Simulation summary

detailed balance with unit sticking on r2SCAN+rVV10//rev-vdW-DF2 run on CH2CF2* on Ir(100) (remark: the same calculation in rev-vdW-DF2 missed its lab check on binding energies) finished: log10 of the thermal desorption rate constant k_des in s⁻¹ at 200 °C = -3.0, log10 of the thermal desorption rate constant k_des in s⁻¹ at 300 °C = 0.5, log10 of the thermal desorption rate constant k_des in s⁻¹ at 400 °C = 2.9
detailed balance with unit sticking on rev-vdW-DF2 run on CH3I adsorbed on Al/Cu-terminated η2-CuAl(001) (axes b < c < a) (remark: this method missed its lab check on binding energies) finished: log10 of the thermal desorption rate constant k_des in s⁻¹ at 200 °C = 9.0, log10 of the thermal desorption rate constant k_des in s⁻¹ at 300 °C = 9.9, log10 of the thermal desorption rate constant k_des in s⁻¹ at 400 °C = 10.5
detailed balance with unit sticking on r2SCAN+rVV10//rev-vdW-DF2 run on CH3CH2CH3 adsorbed on Al-terminated D023-ZrAl3(110) (remark: the same calculation in rev-vdW-DF2 missed its lab check on binding energies) finished: log10 of the thermal desorption rate constant k_des in s⁻¹ at 200 °C = 12.4, log10 of the thermal desorption rate constant k_des in s⁻¹ at 300 °C = 12.8, log10 of the thermal desorption rate constant k_des in s⁻¹ at 400 °C = 13.0
detailed balance with unit sticking on RPBE//rev-vdW-DF2 run on Ni(Me-amd)2 adsorbed on Al-terminated Ni2Al3(10-11), Me-amd: N,N'-dimethylacetamidinate (remark: the same calculation in rev-vdW-DF2 missed its lab check on binding energies; some starts fell apart, so it may be short-lived) finished: log10 of the thermal desorption rate constant k_des in s⁻¹ at 200 °C = -11.7, log10 of the thermal desorption rate constant k_des in s⁻¹ at 300 °C = -5.8, log10 of the thermal desorption rate constant k_des in s⁻¹ at 400 °C = -1.8